Calculated properties

crystal & symmetry & case & functional & remark & result & experimental value \\
\hline
Bi10Se3 & #166 & tellurium on the selenium site (3-fold site), 1 in 12 & HSE06+D3(BJ) & - & ΔE_sub 0.24 eV & - \\
Sn2PbSrO6 & #121 & - & HSE06 & - & V/N 13.3 Å³ per atom & - \\
chalcopyrite CdGeP2 & I-42d & S substituting for P, 1 in 16 & r²SCAN+rVV10 & - & ΔE_sub 0.20 eV & - \\
ordered Mg0.2Hg0.8S0.2Te0.8 (100) surface & #119 & 9.1 Å film & r²SCAN+D3(BJ)-ATM & - & electron affinity χ 4.45 eV & - \\
PdHg & P213 & - & HSE12 & - & density of states N(E) averaged over approximately E_F ± 0.2 eV 0.309 states/eV per atom & - \\
MnMg3N3 & #63 & - & PBEsol & - & largest on-site spin moment 1.506 Bohr magnetons & - \\
Al2IrCoO8 & #71 & - & r2SCAN & - & bulk elastic modulus 243 GPa & - \\
Ni4Pd & - & (100) thin film, about 7 Å thick ({211} on the underlying cubic axes), with Fe for the outermost Ni & N12 & - & calculated bandgap energy 0.00 eV & - \\
Hf2S3Se & P-3m1 & sheet, 1 layer & HSEsol & - & calculated bandgap energy 1.59 eV & - \\
Ga3PdCa3Ge2 (10-10) surface & #189 & 6.0 Å film & PBEsol & - & work function 3.39 eV & - \\
TaFeMg2O6 & #146 & neutral antisite tantalum on the iron sublattice, 40-atom cell, from the pure elements & PBEsol & not the ground state & E_f -4.23 eV & - \\
Sn4CuTi & #124 & - & r2SCAN & - & a 6.844 Å; unit-cell edge length c 5.398 Å & - \\
vysotskite (palladium sulfide) & - & magnesium on the palladium site (site 2 of 3), 1 in 16 & r2SCAN & - & ΔE_sub -1.54 eV & - \\
Cu2GeSe3 & Cmc21 & (100) surface, 5.8 Å film & HSEsol & - & calculated bandgap energy 1.66 eV & bulk Cu2GeSe3 (Imm2): band gap 0.78 eV (direct) \\
Sn2InBr5 & #69 & - & HSE06 & - & calculated max. energy gap near E_F 3.003 eV; calculated E_LUMO − E_HOMO 3.003 eV & - \\
Ga6P5As & #3 & - & Hartree-Fock & - & calculated max. energy gap near E_F 7.432 eV; calculated E_LUMO − E_HOMO 7.432 eV & - \\
tin dioxide & #180 & - & r2SCAN & - & calculated bandgap energy 2.59 eV & SnO2 (P42/mnm): band gap 3.47 eV (298 K) \\
Ga8Co2Mn (110) surface & #65 & 6.4 Å film & PBEsol & - & mean nearest-neighbour distance 2.379 Å; slab thickness between the outermost nuclei 5.022 Å; shortest interatomic distance d_min 2.328 Å & - \\
Bi2AuAg2K2Fr & #12 & - & HSE06 & - & formation energy -0.37 eV/atom & - \\
Al3Ga4As6Sb & #8 & neutral antisite arsenic on the aluminum sublattice (site 1 of 3), 56-atom cell & PBE0-1/3 & doubtful & calculated max. energy gap near E_F 1.287 eV & - \\
La5As4Bi & #139 & - & PET-OMat-S (machine-learned potential) & - & V/N 31.2 Å³ per atom & - \\
Zn2AuLa (001) surface & #63 & 6.8 Å film & PBEsol & - & surface energy γ 1.12 J/m² & - \\
RuVNb4 (101) surface & #123 & 9.0 Å film & HSE06 & - & calculated bandgap energy 0.00 eV & - \\
LiRbO (010) surface & #62 & 8.7 Å film & r2SCAN & - & electron affinity χ 0.98 eV & - \\
HfZrV2S8 & C2/m & - & r2SCAN & - & density of states N(E) averaged over approximately E_F ± 0.4 eV 0.402 states/eV per atom; spin polarization ratio near the Fermi energy 85.10 %; largest on-site spin moment 1.199 Bohr magnetons & - \\
Sc3AuGa2 & P4/mmm & (110) surface, 7.2 Å film & SOGGA & - & surface energy γ 1.41 J/m² & - \\
Cs2Ga3 & I4/mmm & (101) surface, 17.3 Å film & BLYP & - & work function 0.43 eV & - \\
VNb4C5 (110) surface & #12 & 5.9 Å film & r²SCAN+SOC & - & density of states N(E) averaged over approximately E_F ± 0.2 eV 0.490 states/eV per atom & - \\
ZnO & P3m1 & neutral O vacancy (site 1 of 6), 36-atom cell, O-rich & rev-vdW-DF2 & doubtful: it includes the strain energy of another functional's geometry & E_f 3.74 eV & - \\
GaIn2As3 (110) surface & #20 & 17.0 Å film & HSEsol & - & calculated bandgap energy 1.27 eV & - \\
TiPt3Si3Ge & Pm & neutral Si vacancy (next to 5 Pt, 2 Si and 1 Ti), 32-atom cell, from the pure elements & PBEsol & - & E_f 1.07 eV & - \\
ordered PbS0.5Te0.5 & #160 & - & HSE06 & - & V/N 32.1 Å³ per atom & - \\